KSb (space group P2$_1$/c); Boltzmann equation in r2SCAN; share of the lattice thermal conductivity that is tunnelling between modes at 300 K by the Boltzmann equation in r2SCAN: 16.75 %; ratio of the best direction's lattice thermal conductivity to the worst's at 300 K by the Boltzmann equation in r2SCAN: 1.68; lattice thermal conductivity in its worst direction at 300 K by the Boltzmann equation in r2SCAN: 0.51 W/(m K); mean width of the phonons, as a share of their frequency, at 300 K by the Boltzmann equation in r2SCAN: 3.98 %; mean lattice thermal conductivity in r2SCAN at 300 K: 0.652 W/(m K)
BaIn$_2$Te$_4$ (space group Cccm); Boltzmann equation in r2SCAN; share of the lattice thermal conductivity that is tunnelling between modes at 300 K by the Boltzmann equation in r2SCAN: 5.46 %; ratio of the lattice thermal conductivity in r2SCAN at 300 K in the best direction to that in the worst: 1.83; lattice thermal conductivity in r2SCAN at 300 K in the worst direction: 0.98 W/(m K); mean width of the phonons, as a share of their frequency, in r2SCAN at 300 K: 1.8 %; mean lattice thermal conductivity at 300 K by the Boltzmann equation in r2SCAN: 1.25 W/(m K)
Cd$_4$SiSe$_6$ (space group Cc); Boltzmann equation in r2SCAN+rVV10; share of the lattice thermal conductivity that is tunnelling between modes at 300 K by the Boltzmann equation in r2SCAN: 14.50 %; ratio of the lattice thermal conductivity in r2SCAN with dispersion forces at 300 K in the best direction to that in the worst: 1.31; lattice thermal conductivity in r2SCAN with dispersion forces at 300 K in the worst direction: 0.83 W/(m K); mean width of the phonons, as a share of their frequency, in r2SCAN with dispersion forces at 300 K: 3.0 %; mean lattice thermal conductivity at 300 K by the Boltzmann equation in r2SCAN: 0.96 W/(m K)
zinc-blende CdSe (space group F$\bar{4}$3m); Boltzmann equation in r2SCAN+rVV10; share of the lattice thermal conductivity that is tunnelling between modes at 300 K by the Boltzmann equation in r2SCAN: 2.09 %; ratio of the best direction's lattice thermal conductivity to the worst's at 300 K by the Boltzmann equation in r2SCAN: 1.00; lattice thermal conductivity in its worst direction at 300 K by the Boltzmann equation in r2SCAN: 7.07 W/(m K); mean width of the phonons, as a share of their frequency, in r2SCAN with dispersion forces at 300 K: 2.6 %; mean lattice thermal conductivity at 300 K by the Boltzmann equation in r2SCAN: 7.07 W/(m K); vs experiment: CdSe (hexagonal, P63mc): thermal conductivity = 0.09 W/(cm K)
rhombohedral C60 polymer (C); Boltzmann equation in r2SCAN+rVV10; share of the lattice thermal conductivity that is tunnelling between modes at 300 K by the Boltzmann equation in r2SCAN: 0.00 %; mean width of the phonons, as a share of their frequency, at 300 K by the Boltzmann equation in r2SCAN: 0.10 %; mean lattice thermal conductivity in r2SCAN with dispersion forces at 300 K: 143.4 W/(m K); vs experiment: C (diamond, Fd-3m): thermal conductivity = 2000 W/(m K) (293 K)
Cu$_2$Al$_2$SeS$_3$ (space group C2); Boltzmann equation in r2SCAN; share of the lattice thermal conductivity that is tunnelling between modes at 300 K by the Boltzmann equation in r2SCAN: 1.90 %; ratio of the best direction's lattice thermal conductivity to the worst's at 300 K by the Boltzmann equation in r2SCAN: 1.09; lattice thermal conductivity in its worst direction at 300 K by the Boltzmann equation in r2SCAN: 5.76 W/(m K); mean width of the phonons, as a share of their frequency, in r2SCAN at 300 K: 2.5 %; mean lattice thermal conductivity in r2SCAN at 300 K: 6.07 W/(m K)
ilmenite CdSnO3 (space group R-3); Boltzmann equation in r2SCAN; share of the lattice thermal conductivity that is tunnelling between modes at 300 K by the Boltzmann equation in r2SCAN: 2.85 %; ratio of the best direction's lattice thermal conductivity to the worst's at 300 K by the Boltzmann equation in r2SCAN: 1.46; lattice thermal conductivity in its worst direction at 300 K by the Boltzmann equation in r2SCAN: 6.38 W/(m K); mean width of the phonons, as a share of their frequency, at 300 K by the Boltzmann equation in r2SCAN: 1.71 %; mean lattice thermal conductivity in r2SCAN at 300 K: 8.32 W/(m K)
Ba$_3$As$_2$P (space group P$\bar{6}$2m); Boltzmann equation in r2SCAN+rVV10; share of the lattice thermal conductivity that is tunnelling between modes at 300 K by the Boltzmann equation in r2SCAN: 4.74 %; ratio of the best direction's lattice thermal conductivity to the worst's at 300 K by the Boltzmann equation in r2SCAN: 1.01; lattice thermal conductivity in its worst direction at 300 K by the Boltzmann equation in r2SCAN: 2.57 W/(m K); mean width of the phonons, as a share of their frequency, at 300 K by the Boltzmann equation in r2SCAN: 2.13 %; mean lattice thermal conductivity at 300 K by the Boltzmann equation in r2SCAN: 2.58 W/(m K)
AgSbTeO$_6$ (space group P$\bar{3}$1c); Boltzmann equation in r2SCAN; share of the lattice thermal conductivity that is tunnelling between modes at 300 K by the Boltzmann equation in r2SCAN: 5.47 %; ratio of the best direction's lattice thermal conductivity to the worst's at 300 K by the Boltzmann equation in r2SCAN: 5.09; lattice thermal conductivity in its worst direction at 300 K by the Boltzmann equation in r2SCAN: 1.11 W/(m K); mean width of the phonons, as a share of their frequency, at 300 K by the Boltzmann equation in r2SCAN: 1.45 %; mean lattice thermal conductivity at 300 K by the Boltzmann equation in r2SCAN: 4.15 W/(m K)
Ca$_2$Ti$_3$O$_8$ (space group C2/m); Boltzmann equation in r2SCAN; share of the lattice thermal conductivity that is tunnelling between modes at 300 K by the Boltzmann equation in r2SCAN: 26.00 %; ratio of the best direction's lattice thermal conductivity to the worst's at 300 K by the Boltzmann equation in r2SCAN: 1.20; lattice thermal conductivity in its worst direction at 300 K by the Boltzmann equation in r2SCAN: 2.77 W/(m K); mean width of the phonons, as a share of their frequency, at 300 K by the Boltzmann equation in r2SCAN: 7.10 %; mean lattice thermal conductivity in r2SCAN at 300 K: 3.06 W/(m K)
Cd$_4$OF$_6$ (space group P4$_2$/nmc); Boltzmann equation in r2SCAN; share of the lattice thermal conductivity that is tunnelling between modes at 300 K by the Boltzmann equation in r2SCAN: 17.59 %; ratio of the best direction's lattice thermal conductivity to the worst's at 300 K by the Boltzmann equation in r2SCAN: 1.03; lattice thermal conductivity in its worst direction at 300 K by the Boltzmann equation in r2SCAN: 3.13 W/(m K); mean width of the phonons, as a share of their frequency, at 300 K by the Boltzmann equation in r2SCAN: 5.59 %; mean lattice thermal conductivity in r2SCAN at 300 K: 3.2 W/(m K)
LiGd$_2$RuO$_6$ (space group P2$_1$/c); Boltzmann equation in r2SCAN; share of the lattice thermal conductivity that is tunnelling between modes at 300 K by the Boltzmann equation in r2SCAN: 10.11 %; mean width of the phonons, as a share of their frequency, at 300 K by the Boltzmann equation in r2SCAN: 3.07 %